Task: estimate the HSE result for interstitial F in a heterostructure of monoclinic HfO₂(001) between Ti₃AlC(001) electrodes (4.1 Å inside the electrode from interface 1, 7.5×10¹³ per cm²) (remark: one site in one model; run without spin; only its sign was checked against measurements).
Answer: shift of the electron barrier (positive if the effective work function rises) -0.01 eV

Q: What does r²SCAN give for Ti in place of Zr in a stack of (010) monoclinic ZrO₂ between (001) TiN electrodes (2.0 Å from the electrode's outer plane at interface 1, at a site bonded to 1 N + 6 O, 9.2×10¹³ per cm²) (remark: one site in one model; only its sign was checked against measurements)?
A: The shift of the electron barrier (positive if the effective work function rises) is 0.29 eV.

Q: What does LAK give for V_O in a monoclinic-HfO₂(001) stack between TiN(111) electrodes (2.1 Å from the electrode's outer plane at interface 1, at a site bonded to 2 Hf + 1 Ti, 6.3×10¹³ per cm²) (remark: one site in one model; only its sign was checked against measurements)?
A: The shift of the electron barrier (positive if the effective work function rises) is -0.04 eV.

Q: What does LAK give for interstitial F in a stack of orthorhombic Hf0.5Zr0.5O2 between TiN(111) electrodes with 5.6 more O per nm² (2.1 Å from the electrode's outer plane at interface 2, 6.3×10¹³ per cm²) (remark: one site in one model; the oxide holds a little charge at the Fermi level; only its sign was checked against measurements)?
A: The shift of the electron barrier (positive if the effective work function rises) is 0.14 eV.

Task: estimate the LAK result for N replacing O in amorphous HfO₂ between tungsten (110) electrodes (1.1 Å from the electrode's outer plane at interface 1, at a site bonded to 1 Hf + 3 W, 8.8×10¹³ per cm²) (remark: one site in one model; only its sign was checked against measurements).
Answer: shift of the electron barrier (positive if the effective work function rises) 0.08 eV

Q: What does GGA-PBEsol give for an O vacancy in a stack of amorphous Al2O3 between Ru(0001) electrodes (2.1 Å from the electrode's outer plane at interface 1, at a site bonded to 2 Al + 1 Ru, 10.5×10¹³ per cm²) (remark: one site in one model; only its sign was checked against measurements)?
A: The shift of the electron barrier (positive if the effective work function rises) is -0.46 eV.

Task: estimate the HSE result for Y on Hf's site in a stack of monoclinic HfO2(010) between Mo(110) electrodes with 5.6 more O per nm² (3.0 Å from the electrode's outer plane at interface 1, in the monoclinic HfO2, at a site bonded to 7 O, 9.4×10¹³ per cm²) (remark: one site in one model; includes another atom's leaving its site; another form of the defect shifts it differently; only its sign was checked against measurements).
Answer: shift of the electron barrier (positive if the effective work function rises) 0.04 eV

Task: estimate the LAK result for La on Mo's site in a stack of amorphous Al2O3 between Mo(110) electrodes (0.8 Å from the electrode's outer plane at interface 1, at a site bonded to 3 Al + 10 Mo, 8.9×10¹³ per cm²) (remark: one site in one model; includes a wider rearrangement of the stack; only its sign was checked against measurements).
Answer: shift of the electron barrier (positive if the effective work function rises) -0.46 eV

Q: What does HSE give for interstitial H in a heterostructure of monoclinic HfO₂(001) between TaN(001) electrodes (3.3 Å inside the electrode from interface 1, 7.5×10¹³ per cm²) (remark: one site in one model; includes a wider rearrangement of the stack; only its sign was checked against measurements)?
A: The shift of the electron barrier (positive if the effective work function rises) is 0.00 eV.

Q: What does GGA-PBEsol give for Al on N's site in a stack of amorphous HfO2 and amorphous SiO2 between TiN(001) electrodes with 1.7 more O per nm² (2.3 Å from the electrode's outer plane at interface 1 (with the amorphous HfO2), at a site bonded to 5 Ti, 8.6×10¹³ per cm²) (remark: one site in one model; the defect moves or rebonds away from this site; includes another atom's leaving its site; includes a wider rearrangement of the stack; only its sign was checked against measurements)?
A: The shift of the electron barrier (positive if the effective work function rises) is -0.21 eV.

Task: estimate the HSE result for N_O in the TiN(001)/a-Al₂O₃/TiN(001) stack with 5.2 excess O per nm² (1.9 Å from the electrode's outer plane at interface 1, at a site bonded to 2 Al + 1 Ti, 8.6×10¹³ per cm²) (remark: one site in one model; only its sign was checked against measurements).
Answer: shift of the electron barrier (positive if the effective work function rises) 0.04 eV